Ca2ThPuN4 (P2/m, monoclinic) was studied in HSE06, where its computed band gap equals 1.7 eV.
Within r2SCAN, LaAuZn2Si (Imm2, orthorhombic) (remark: metallic, and in good metals electrons carry most of the heat) is found to have an electronic thermal conductivity by Wiedemann Franz at 300 K of 36 W/(m K), a bulk over shear modulus of 2.07, a longitudinal sound speed of 4.33 km/s, a transverse sound speed of 2.35 km/s, a mean sound speed of 2.62 km/s, a Debye temperature of 291 K and a minimum lattice thermal conductivity of 0.70 W/(m K).
Rb2AuF6 (C2/m) was studied in r2SCAN, where its electron mass (along a) equals 2.9 m_e and its electron mass (along b) equals 4.6 m_e.
Within r2SCAN, Ac2MgGeO6 (P4/mmm, tetragonal) is found to have a distance to the next valence band of 0.29 eV.
ScPd6In5 (Cmmm, orthorhombic) was studied in r2SCAN, where its interband ε2 (0.5 eV) equals 63, its interband ε2 (0.75 eV) equals 47, its interband ε2 (1 eV) equals 26, its interband ε2 (1.25 eV) equals 14, its interband ε2 (1.5 eV) equals 14 and its interband ε2 (2 eV) equals 13.
Within r2SCAN, ZrVSn (I4/mmm) is found to have a mean Bader charge (Zr) of 1.29 e, a mean Bader charge (V) of 0.42 e and a mean Bader charge (Sn) of -1.71 e.
Li2B6O9F2 (Cc, monoclinic) was studied in r2SCAN, where its mean Bader basin volume (Li) equals 3.4 Å³, its mean Bader basin volume (B) equals 1.4 Å³, its mean Bader basin volume (O) equals 16.5 Å³ and its mean Bader basin volume (F) equals 15.6 Å³.
Within r2SCAN, CuZrS3 (P2_1/m, monoclinic) is found to have an electron mass (at 15° from c) of 1.6 m_e, an electron mass (along b) of 2.6 m_e and an electron mass (at 15° from the normal to the bc plane) of 3.7 m_e.
Within r2SCAN, Pd5BiSb (P4/mmm, tetragonal) is found to have an interband ε2 (3 eV) of 11 and an interband ε2 (5 eV) of 6.1.
Zr2ZnAl (Cmmm, orthorhombic) was studied in r2SCAN, where its volume equals 19 Å³/atom.
PuAgCd (P-6m2, hexagonal) was studied in r2SCAN, where its field gradient Vzz (Ag) equals 3.46 ×10²¹ V/m², its field gradient's asymmetry (Ag) equals 0.18, its field gradient Vzz (Cd) equals 5.84 ×10²¹ V/m² and its field gradient's asymmetry (Cd) equals 0.20.
Within r²SCAN+rVV10, Rb2Pt(OH)6 (P-3, trigonal) is found to have an electron mass (in the ab plane) of 3.1 m_e and an electron mass (along c) of 8.7 m_e.
La2NiPd (Amm2, orthorhombic) was studied in r2SCAN, where its colour CIELAB (L*) equals 78, its colour CIELAB (a*) equals 1, its colour CIELAB (b*) equals 4 and its colour CIELAB (C*) equals 4.
Within r2SCAN, La3Mg2Zn (Cmmm, orthorhombic) is found to have a reflectance (450 nm) of 59 %, a reflectance (550 nm) of 60 %, a reflectance (633 nm) of 61 % and a reflectance (650 nm) of 61 %.
Tl4UO2(CO3)3 (C2/c, monoclinic) was studied in r²SCAN shifted to the HSE06 gap, where its refractive index at 589 nm (at 44° from a) equals 1.87, its refractive index at 589 nm (along b) equals 1.97 and its refractive index at 589 nm (at 39° from c) equals 1.98.
Ag3OsCl2F6 (C2/m, monoclinic) was studied in r2SCAN, where its electron mass (at 15° from [101]) equals 25 m_e.
Pb3Mn5V2O16 (P-3m1, trigonal) was studied in r²SCAN+U, where its field gradient Vzz (V) equals 0.31 ×10²¹ V/m², its field gradient's asymmetry (V) equals 0.00, its quadrupole coupling size (V) equals 0.394 MHz and its highest NQR line (V) equals 0.084 MHz.
La2YAs2 (P4/mbm) was studied in r²SCAN+rVV10, where its resistivity times mean free path along worst axis equals 29.9 ×10⁻¹⁶ Ω m² and its spin polarisation of current equals 12 %.
VCuSb (I4/mmm, tetragonal) was studied in r2SCAN, where its net magnetic moment equals 0.0 μB/atom.
W3B (Cmcm, orthorhombic) was studied in r2SCAN, where its mean Bader charge (W) equals 0.38 e and its mean Bader charge (B) equals -1.13 e.
Within r²SCAN+rVV10, PbZnO2 (Pmn2_1, orthorhombic) is found to have an electrons per atom (filled shells, O 2p) of 5.1 and a band centre from the valence band top (filled shells, O 2p) of -2.65 eV.
ZrCu2Zn9 (I4_1/amd, tetragonal) was studied in r2SCAN, where its interband ε2 (3 eV) equals 26 and its interband ε2 (5 eV) equals 5.5.
Ni2Pd6Au (C2/m, monoclinic) was studied in r2SCAN, where its plasma frequency equals 4.32 eV, its rms Fermi velocity equals 3.80 ×10⁵ m/s, its resistivity times mean free path equals 14.4 ×10⁻¹⁶ Ω m², its lowest plasma frequency equals 4.07 eV, its highest plasma frequency equals 4.65 eV and its resistivity times mean free path along best axis equals 13.4 ×10⁻¹⁶ Ω m².
Within r²SCAN+rVV10, NaCdAuTe2 (Pccm, orthorhombic) is found to have an electron density of states mass of 0.35 m_e, an effective density of conduction states at 300 K of 5.2e+18 per cm³, a distance to the next conduction band of 0.87 eV, a hole mass of 0.92 m_e, a hole density of states mass of 1.9 m_e and an effective density of valence states at 300 K of 6.8e+19 per cm³.
Within r2SCAN, Ca4Mg4O(PO4)4F3 (C2, monoclinic) is found to have a net magnetic moment of 0.0 μB/atom.
Within r²SCAN+rVV10, Sr2ScInTe5 (Cmc2_1, orthorhombic) is found to have a gap slope with pressure of -12.2 meV/GPa, a computed gap slope with log volume of 0.43 eV, a computed least direct gap slope with log volume of -1.06 eV and a hydrostatic bulk modulus of 35.6 GPa.
Within HSE06, Mg2Zr5O12 (P-1, triclinic) is found to have a computed least direct gap of 5.72 eV and a computed band gap with spin-orbit coupling of 5.70 eV.
Within r²SCAN+U+rVV10 shifted to the HSE06 gap, K2Ag2NiCl6 (C2/m, monoclinic) is found to have a refractive index at 589 nm (at 26° from a) of 1.70, a refractive index at 589 nm (along b) of 1.70 and a refractive index at 589 nm (at 14° from c) of 1.76.
Within r2SCAN, half-Heusler LiAuSb is found to have a formation energy of -0.3 eV/atom.
Within r2SCAN, TaIrCu (Imm2, orthorhombic) is found to have a states at the Fermi level of 0.50 per eV per atom.
RbEuPS4 (P2_1/m, monoclinic) was studied in r²SCAN+rVV10, where its field gradient Vzz (Rb) equals 2.76 ×10²¹ V/m², its field gradient's asymmetry (Rb) equals 0.92, its quadrupole coupling size (Rb) equals 8.92 MHz, its highest NQR line (Rb) equals 5.04 MHz, its field gradient Vzz (Eu) equals -9.02 ×10²¹ V/m² and its field gradient's asymmetry (Eu) equals 0.41.
Within r2SCAN, Ti2TaAuC (P4/mmm) is found to have an absorption of a small sphere in water (400 to 700 nm) of 13 μm²/μm³ and an absorption of a small sphere in water (700 to 1350 nm) of 4.4 μm²/μm³.